DFT results

HfZr3O8 in P-1 was studied in derived from r2SCAN and from the RPA on formation and cohesion (on r2SCAN's orbitals), where its RPA correction to the DFT formation energy equals 0.05 eV/atom. Within r2SCAN meta-GGA, Cu1 Mn2 N1 Sb1 in P4/mmm is found to have a density ρ of 7.28 g cm⁻³, an energy above the convex hull of competing phases of 177 meV/atom, a crystal binding energy relative to isolated atoms of 3.70 eV/atom and a DOS at the Fermi level of 0.38 per eV per atom. Within HSE06 with spin-orbit coupling, O1 Pb4 S3 in Pm-3m is found to have a HSE06 band gap including spin–orbit coupling of 0.00 eV and a signed inversion gap at the HSE06 level (positive if normal, negative if inverted) of -1.01 eV. Within r2SCAN meta-GGA, Li4 N3 Sb1 (123) in Ibca is found to have a specific surface energy of 1.22 J/m^2.